Crystal & Symmetry & Case & Method & Remark & Result \\
\hline
AlOs & Pm-3m & Cl trapped at a vacancy of Al, Cl with 4 Al and 3 Os neighbors, one Os leaving its site to form the antisite Os_Al, incl. vacancy formation, μ_Cl from Cl$_{2}$(g), μ_Al from pure Al & PBEsol on rescaled r2SCAN geometries & not checked against measurements & solution energy E$_{sol}$ excluding zero-point energy 4.23 eV; solution energy including r2SCAN zero-point energy 4.24 eV \\
SiCl$_{2}$I$_{2}$/NbSi$_{2}$(10-12) (Si-terminated) & - & - & detailed balance with unit sticking on optB88-vdW//rev-vdW-DF2 & the same calculation in rev-vdW-DF2 missed its lab check on binding energies & common logarithm of the desorption rate coefficient k$_{des}$ in s⁻¹ at 200 °C 9.9; common logarithm of the desorption rate coefficient k$_{des}$ in s⁻¹ at 300 °C 11.1; common logarithm of the desorption rate coefficient k$_{des}$ in s⁻¹ at 400 °C 11.9 \\
interstitial H in amorphous In-Ga-Zn oxide (In:Ga:Zn = 1:1:2) & - & - & HSE06 + transition-state theory with r2SCAN prefactors & a learned potential made the glass; the activation energy is too high, to judge by measurements & SD over samples of the activation energy for defect diffusion (charge +1, 100–400 °C) 0.17 eV \\
AlNi & Pm-3m & Pt substituting for Al (PtAl) & RPBE + defect scattering theory & not checked against measurements & Δρ$_{0}$/c in the dilute limit 5.80 μΩ cm per at.% \\
InGaZnO$_{4}$ in a low-density amorphous state at 5.24 g/cm³ & - & O atom (bonded to 2 Ga and 1 Zn; 2.99 Å from the defect) at an O vacancy holding two H (charge +2; as one H on metal and a hydroxyl; the missing O was bonded to 2 In and 2 Zn; nearest metals In at 2.0 Å, In at 2.2 Å, Zn at 2.2 Å, Zn at 2.3 Å and Ga at 3.4 Å) & LAK on r2SCAN geometries & such values missed their lab check; a learned potential made the glass & ¹⁷O quadrupole coupling constant (C_Q) 3.83 MHz \\
TiN (100), bare & - & reaction [C2H2N3]* + MoO2Cl2 → Cl* + [C2H2N3]MoO2Cl* at a full inhibitor layer of 1,2,4-triazole (bound by triazole → C2H2N3* + ½ H2; 5.6 per nm²), less one molecule per cell,, surface cell area 1.78 nm², p = 10 Pa & transition-state theory on rev-vdW-DF2//r2SCAN+rVV10 & not checked against measurements; in the adsorbed product the ligand only bridges to the surface; the product can fall back, so it assumes a further step that takes 1 s; with estimated vibrations & log10 of the net rate per site in s⁻¹ at 250 °C, ignoring competing reactions -0.8; log10 of the net rate per site in s⁻¹ at 400 °C, ignoring competing reactions -1.1; log10 of the net rate per site in s⁻¹ at 550 °C, ignoring competing reactions -2.6 \\
the gas-phase ion-pair formation e⁻ + TeO2Cl2 → TeOCl2⁺ + O⁻ + e⁻ & - & - & ωB97M-V//ωB97X-D3(BJ) & not checked against measurements; unsure, as CCSD(T) disagrees & thermodynamic threshold energy at 0 K 10.63 eV \\
c-Si & - & C–C defect pair (C$_{Si}$–C$_{i}$), charge -1, spin 1/2, about C2v symmetry, nucleus: Si with 4 Si at 2.34 to 2.35 Å, 4.43 Å from the atom with the most spin, mean of 4 alike & DD-PBE0 on HSE06 geometries & the isotropic part lacks core polarization & isotropic ²⁹Si hyperfine parameter A$_{iso}$ -5.97 MHz; anisotropic ²⁹Si hyperfine constant b (A∥ = a + 2b) -1.39 MHz \\
a-InGaZnO (In:Ga:Zn = 5:1:6) & - & O atom (bonded to 1 In, 1 Ga and 1 Zn; 1.63 Å from the defect) at interstitial H (charge +1; as a hydroxyl; nearest metals Zn at 2.4 Å, Zn at 2.5 Å, In at 2.5 Å, Zn at 2.5 Å and Ga at 2.6 Å) & r2SCAN & such values missed their lab check; a learned potential made the glass & ¹⁷O quadrupole coupling constant (C_Q) 3.67 MHz; quadrupolar asymmetry parameter η$_{Q}$ 0.54 \\
ZnTe & F-43m & In substituting for Zn (InZn) & HSE06 & this method missed its lab check & highest stable defect charge state 1 e; lowest stable defect charge state -1 e \\
lone rhodium atom on a free-standing one-layer 1T-TiS$_{2}$ membrane with one missing S atom in the top face & - & - & HSE06+rVV10 on r2SCAN+rVV10 geometries & the same calculation in r2SCAN+rVV10 missed its lab check & adsorption energy at the most stable site, relative to the isolated atom (positive = bound) 4.20 eV; ΔE$_{TS}$ for atom permeation, referenced to the gas-phase atom -2.97 eV; ΔE at the most stable site, relative to an adatom on the defect-free sheet -0.17 eV; E$_{TS}$ for penetration vs. adatom on the pristine sheet 1.06 eV \\
hydroxylated m-HfO$_{2}$(-111) slab with 2.3 singly coordinated and 2.3 bridge-bonded OH groups per nm² of surface & - & surface Hf atom (bonded to 6 O and H, and to C of the adsorbate; 1.8 Å below the adsorbate-free surface's top heavy atom) beside intact adsorbed AlMe2(OiPr), θ = 0.76 nm⁻² & HSE06 ΔSCF on r2SCAN+rVV10 geometries & its lab check passed, but had no case like this; its calibration, in a metal, may not carry over; less sure for a transition metal in a compound & Hf 4f7/2 XPS binding energy referred to the vacuum level of the surface before adsorption and calibrated to a single measured peak 21.41 eV \\
coherent epitaxial W film on Pt(111) & - & - & PBEsol & the same calculation in r2SCAN+rVV10 missed its lab check on wetting & ΔE$_{f}$ (ML 1) per atom vs. unstrained bulk metal, negative for wetting 0.40 eV; layer-resolved formation energy per atom, ML 2, relative to unstrained bulk metal 0.30 eV; layer-resolved formation energy per atom, ML 3, relative to unstrained bulk metal 0.38 eV; excess surface energy of the monolayer-covered substrate over the bare substrate, bulk-metal reference 0.96 J/m2; E$_{b}$ per atom at 1 ML vs. free atoms (positive = bound) 8.74 eV; energy change per atom on swapping the first monolayer with the substrate's outermost layer -1.12 eV \\
a-SiO$_{2}$ (4.1 OH/nm²) & - & reaction [C11H19O2]* + Ru(EtCp)2 → EtCp* + [C11H19O2]Ru(EtCp)* (Ru(EtCp)2 = bis(ethylcyclopentadienyl)ruthenium) at a full inhibitor layer of 2,2,6,6-tetramethyl-3,5-heptanedione (enol) (bound by Hthd + OH* → C11H19O2* + H2O; 1.4 per nm²), less one molecule per cell,, surface cell area 1.45 nm², p = 10 Pa & transition-state theory on HSE06-D3(BJ)//r2SCAN+rVV10 & not checked against measurements; from a constrained structure, not a true saddle; one patch of a glass that a learned potential made; the slab has a lower form; with estimated vibrations & log10 of the surface reaction rate constant relative to the adsorbed state, k in s⁻¹, T = 250 °C -53.1 \\
substitutional Al on the Si site 2.3 Å below the Mo/Si-terminated (110) surface of tetragonal MoSi$_{2}$ & - & - & RPBE on rescaled rev-vdW-DF2 geometries & the same calculation in rev-vdW-DF2 missed its lab check on pure metals & substitution energy of Al for Si relative to bulk Al and bulk Si 0.23 eV; solute segregation energy (zero at the corresponding site 4.5 Å deep, negative where this site is more stable) 0.06 eV \\
Si–O bond breaking by OH⁻(aq) in the SiF$_{3}$-OB(OH)$_{2}$ cluster model of borosilicate glass & - & with 3 extra explicit water molecules and 1 M etchant, via an associative route & r2SCAN-D4/SMD//B3LYP-D4 & this method missed its lab check & Gibbs free energy of association of the separated reactants into the reactant complex at 25 °C -22.4 kJ mol⁻¹; ΔG$_{TS1}$ referenced to the separate reactants (Si–O bond making and H transfer, T = 25 °C) -6.6 kJ mol⁻¹; Gibbs free energy of the first intermediate (adduct) relative to the separated reactants at 25 °C -83.1 kJ mol⁻¹; ΔG‡(TS2) with respect to the separated reactants for Si–O bond formation at 25 °C -48.8 kJ mol⁻¹; ΔG of the second intermediate vs. separated reactants (adduct, 25 °C) -60.8 kJ mol⁻¹; Gibbs free energy of the third transition state (Si–O cleavage with 3 H transfers) relative to the separated reactants at 25 °C -33.5 kJ mol⁻¹ \\
AlRh & Pm-3m & Al vacancy (VAl) & r2SCAN + dilute-defect thermodynamics with r2SCAN vibrations & this method missed its lab check on diffusion in compounds & log10 of the equilibrium defect concentration per lattice site at 400 °C in the stoichiometric crystal -7.7; log10 c$_{eq}$ (per lattice site) at 400 °C, Al-rich by 0.2 at.% -13.1; log10 c$_{eq}$ (per lattice site) at 400 °C, Rh-rich by 0.2 at.% -2.4 \\
gas-phase reaction Zn(C2H5)Cl → ZnCl + C2H5 & - & - & r2SCAN-D4//PBE0-D3(BJ) & not checked against measurements & molar reaction enthalpy at 298 K 267.0 kJ mol⁻¹ \\
HfAl & Cmcm & randomly placed Hf vacancies, 6.2 per 100 lattice sites, or 12% of the Hf sites, atoms at rest, averaged over directions & LDA + Kubo-Greenwood on PBEsol geometries & not checked against measurements & ρ$_{res}$ 140 micro-ohm cm; residual resistivity per unit defect concentration 22 μΩ cm per % of sites \\
second intermediate in the aqueous cleavage of the Ge-H bond of Ge(OH)3-H by OH⁻ & - & 3 further explicit waters, etchant at 1 mol/L, associative path; at this point: with the bond broken and a new group on the center & ωB97M-V/SMD//B3LYP-D4 & - & IAO net charge q(Ge) of the central atom 1.77 e; leaving-hydrogen IAO charge -0.53 e \\
Hf–N bond cleavage in Hf(OH)$_{3}$-NHHf(OH)$_{3}$ (a cluster model of an oxidized hafnium nitride surface) by HF in aqueous solution & - & 3 additional explicit waters, etchant concentration 1 mol/L, via initial coordination of the entering group to the metal & ωB97M-V/SMD//B3LYP-D4 & this method missed its lab check; no saddle was found, so a constrained structure stands in for it; includes the metal's uptake of water; the metal may hold too few waters; forms with a further bridge, which can be much lower, were left out & ΔG$_{TS2}$ relative to the free reactants (Hf-N breaking, T = 25 °C) -144.9 kJ mol⁻¹ \\
unsupported (010) nanosheet comprising 6 cationic layers of orthorhombic Pca21-ZrO$_{2}$ & - & top and bottom surfaces each with 1 adsorbed HCl per 27 Å² cell, polar direction c & r2SCAN+rVV10 & not checked against measurements; sensitive to the arrangement of H; the k-mesh can miss a band edge & ionisation potential averaged over the two faces 7.81 eV; electron affinity χ (two-surface average) 3.94 eV; calculated energy gap (counting any surface states) 3.87 eV \\
hydroxylated (001) face of anatase-phase TiO$_{2}$ bearing 4.7 terminal OH groups per square nanometer & - & C atom (in C9H21O6Ti; bonded to H, O and 2 C; one of 2 alike) of the adsorbed product of the step O-Ti(OiPr)3* + O3 → O-Ti(OiPr)2(OCMe2-OOOH)* (earlier: Ti(OiPr)4 binds at O-H and loses OiPr as iPrOH), θ = 0.78 nm⁻² & r2SCAN ΔSCF on r2SCAN+rVV10 geometries & not checked against measurements; the real surface's full reconstruction is left out; the product may have lower forms & core-level C 1s binding-energy shift (relative to C bonded to H, O and 2 C in gaseous Ti(OiPr)4) -0.60 eV; initial-state part of the C 1s shift (relative to C bonded to H, O and 2 C in gaseous Ti(OiPr)4) 0.33 eV; final-state (screening) part of the C 1s shift (relative to C bonded to H, O and 2 C in gaseous Ti(OiPr)4) -0.93 eV \\
clean (110) facet of Mo & - & trimethoxy(phenyl)silane adsorbed, surface cell area 1.12 nm², p = 10 Pa & transition-state theory on rev-vdW-DF2//r2SCAN+rVV10 & this method missed its lab check on desorption; crowded by its periodic images & log₁₀ of the equilibrium fractional surface coverage of the undissociated molecule at 250 °C, reactions excluded 0.0 \\